Simulation summary

formula & space group & system & theory & remark & result \\
\hline
NTa2 & P-31m, No. 162 & Cl at a vacancy trap on the Ta sublattice, Cl next to 5 Ta and 4 N, including the vacancy's formation, Cl taken from HCl with release of H2, removed Ta referred to the pure element & PBEsol on rescaled r²SCAN geometries & not checked against measurements & solution energy (without zero-point energy) 4.06 eV; solution energy (with zero-point energy from r2SCAN) 4.05 eV \\
AuAl2 & Fm-3m & Cl trapped at a vacancy of Au, Cl next to 8 Al, including the vacancy's formation, Cl taken from Cl2 gas, removed Au referred to the pure element & r2SCAN meta-GGA & not checked against measurements & solution energy (without zero-point energy) 2.43 eV \\
Cu interstitial in a-Ru80P20 & - & relaxed from the largest voids, mean over sites & RPBE on r²SCAN geometries & not checked against measurements; a learned potential made the glass & solution energy (against bulk Cu) 0.85 eV \\
amorphous SiOCN with 11% H (modelled as Si40O40N18C10H14) & - & one H2 molecule, at one cell's lowest site, centred 2.55 Å from the nearest atom of the undisturbed glass, closest contact H to H 2.40 Å & rev-vdW-DF2 on r²SCAN+rVV10 geometries & not checked against measurements; the glass is a bond-switching model & solution energy (from the free gas, negative if bound) -0.16 eV \\
AlSc & Pm-3m, No. 221 & Cl interstitial defect, most stable site, Cl next to 2 Al and 4 Sc, Cl taken from HCl with release of H2 & PBEsol on rescaled r²SCAN geometries & not checked against measurements & solution energy (without zero-point energy) 1.65 eV; solution energy (with zero-point energy from r2SCAN) 1.66 eV \\
CoSi & P2_13, No. 198 & O interstitial defect, most stable site, O next to 2 Si and 2 Co, O taken from H2O with release of H2 & r2SCAN meta-GGA & not checked against measurements & solution energy (without zero-point energy) 3.71 eV; solution energy (with zero-point energy) 3.52 eV \\
C2SiTi3 & P6_3/mmc, No. 194 & Al on the Ti site, the lowest of the inequivalent sites & optB86b-vdW on r²SCAN geometries & not checked against measurements & solution energy (against bulk Al and bulk Ti) 2.27 eV \\
Ni interstitial in a-Al2O3 & - & charge 0, mean over cells' lowest sites & DD-PBE0 on r²SCAN geometries & not checked against measurements; a learned potential made the glass & solution energy (against a free Ni atom) -0.74 eV \\
bridged organosilica glass (SiCOH) with 25% CH2 and 75% O bridges (simulated as Si32C16O48H32) & - & one Xe atom, at one cell's lowest site, centred 2.72 Å from the nearest atom of the undisturbed glass, closest contact Xe to H 2.89 Å & PBE0-D3(BJ) on r²SCAN+rVV10 geometries & not checked against measurements; the glass is a bond-switching model & solution energy (from the free gas, negative if bound) -0.26 eV \\
B2Ti & P6/mmm, No. 191 & Al on the B site, rich limits set by the pure elements or spontaneous vacancies, ignoring other compounds & optB86b-vdW on r²SCAN geometries & not checked against measurements; may not be converged with the cell's size & solution energy (Ti-rich, Al from bulk Al) 2.93 eV; solution energy (B-rich, Al from bulk Al) 4.57 eV \\
interstitial molybdenum impurity in amorphous hydrogenated carbon (a-C:H, 36% H) & - & charge +1, Fermi level at mid-gap, mean over cells' lowest sites & r²SCAN+rVV10 on r²SCAN geometries & not checked against measurements; the glass is a bond-switching model & solution energy (against bulk Mo) 3.26 eV; solution energy (against a free Mo atom) -2.73 eV \\
Si40C44H60 model of a-SiC:H at 42 at% H & - & one H2O molecule, at one cell's lowest site, centred 2.94 Å from the nearest atom of the undisturbed glass, closest contact H to H 2.05 Å & PBE0-D3(BJ) on r²SCAN+rVV10 geometries & not checked against measurements; the glass is a bond-switching model & solution energy (from the free gas, negative if bound) -0.43 eV \\
B2Hf & P6/mmm, No. 191 & Ru on the B site, rich limits set by the pure elements or spontaneous vacancies, ignoring other compounds & r2SCAN meta-GGA & not checked against measurements; may not be converged with the cell's size & solution energy (Hf-rich, Ru from bulk Ru) 4.49 eV; solution energy (B-rich, Ru from bulk Ru) 6.09 eV \\
Al & Fm-3m, No. 225 & O interstitial defect, most stable site, O next to 4 Al, O taken from O2 gas & r²SCAN+rVV10 on rescaled r²SCAN geometries & the same calculation in r2SCAN missed its lab check on heats of solution & solution energy (without zero-point energy) -3.64 eV; solution energy (with zero-point energy from r2SCAN) -3.61 eV \\
Ti interstitial in a-MoN & - & relaxed from the largest voids, mean over sites & RPBE on r²SCAN geometries & not checked against measurements; a learned potential made the glass & solution energy (against bulk Ti) -1.77 eV \\
an extra Ga atom in organosilicate glass (SiCOH) with two methyl groups to three Si & - & charge 0, mean over cells' lowest sites & PBEsol on r²SCAN geometries & not checked against measurements; the glass is a bond-switching model & solution energy (against bulk Ga) 2.74 eV; solution energy (against a free Ga atom) -0.32 eV \\
NZr & Fm-3m, No. 225 & Cu on the Zr site & PBEsol on r²SCAN geometries & not checked against measurements & solution energy (against bulk Cu and bulk Zr) 4.46 eV \\
CuAl2 & I4/mcm & W on Al's site & r2SCAN meta-GGA & not checked against measurements & solution energy (against bulk W and bulk Al) 1.25 eV \\
MoSi2 & I4/mmm, No. 139 & Ni on the Mo site, rich limits set by the pure elements or spontaneous vacancies, ignoring other compounds & RPBE on r²SCAN geometries & not checked against measurements; may not be converged with the cell's size & solution energy (Mo-rich, Ni from bulk Ni) 2.03 eV; solution energy (Si-rich, Ni from bulk Ni) 0.65 eV \\
W & Im-3m, No. 229 & bound vacancy–phosphorus pair, P next to 14 W, including the vacancy's formation, P taken from P2 gas & RPBE on rescaled r²SCAN geometries & not checked against measurements & solution energy (without zero-point energy) 0.66 eV; solution energy (with zero-point energy from r2SCAN) 0.66 eV \\
Mo2N & I4_1/amd, No. 141 & Ti interstitial defect & RPBE on r²SCAN geometries & not checked against measurements; the host's order may not be its lowest; the perfect host can distort, which makes this less sure; the ideal crystal is unstable in this method; a lower, rearranged form of the interstitial may be missing & solution energy (against bulk Ti) 4.32 eV \\
Si2W & I4/mmm, No. 139 & La on the Si site & RPBE on r²SCAN geometries & not checked against measurements; may not be converged with the cell's size & solution energy (against bulk La and bulk Si) 5.48 eV \\
an extra Ru atom in amorphous La2O3 & - & charge +2, Fermi level at mid-gap, mean over cells' lowest sites & r²SCAN+rVV10 on r²SCAN geometries & not checked against measurements; a learned potential made the glass; the glass settled further in some cells & solution energy (against bulk Ru) 0.86 eV; solution energy (against a free Ru atom) -5.81 eV \\
Nb2O5 (amorphous) & - & one Ne atom, at one cell's lowest site, centred 2.77 Å from the nearest atom of the undisturbed glass, closest contact Ne to O 2.82 Å & r²SCAN on r²SCAN+rVV10 geometries & not checked against measurements; a learned potential made the glass & solution energy (from the free gas, negative if bound) -0.03 eV \\